First-principles data

HSE06-D3(BJ)//r2SCAN+rVV10 with a CCSD(T) cluster correction gives the reaction O-H* + GeCl4 + NH3 → O-GeCl3* + NH3·HCl (first ligand exchange) on (101) surface of α-cristobalite SiO₂ with 4.9 Q³ silanols per nm² (lateral cell size 1.63 nm²) (remark: not checked against measurements) a co-adsorption energy of both molecules before reaction (negative if bound) of -1.17 eV and a reaction energy (from the separated reactants to the adsorbed products, before desorption) of -1.72 eV.
rev-vdW-DF2//r2SCAN+rVV10 gives the etch step (*Ge)(*GeH)2GeF + HF(g) + H2O(g) → (*GeH)2GeF2 + *GeH + H2O(g) (HF breaking the Ge-Ge back bond, with H2O as the proton's relay) on H/Ge(110) at a coverage of one H on every top-layer Ge atom (1.36 nm² slab model) (remark: not checked against measurements) a co-adsorption energy of both molecules before reaction (negative if bound) of -0.89 eV, a reaction energy (from the separated reactants to the separated products) of 0.00 eV, a reaction energy (from the separated reactants to the adsorbed products, before desorption) of -0.07 eV and a desorption energy of the gaseous product of 0.07 eV.
rev-vdW-DF2//r2SCAN+rVV10 gives the etch step (*N)2SiF2 + HF(g) + NH3(g) → (*N)SiF3 + *NH + NH3(g) (HF breaking the Si-N back bond, with NH3 as the proton's relay; once the site has reacted with 1 HF; the site also has a dative bond to *NH2) on (0001) surface of β-Si₃N₄ with 6.0 NH₂ nm⁻² and 6.0 NH nm⁻² (A = 1.50 nm² per surface cell) (remark: not checked against measurements) a co-adsorption energy of both molecules before reaction (negative if bound) of -1.36 eV, a reaction energy (from the separated reactants to the separated products) of -0.49 eV and a reaction energy (from the separated reactants to the adsorbed products, before desorption) of -0.84 eV.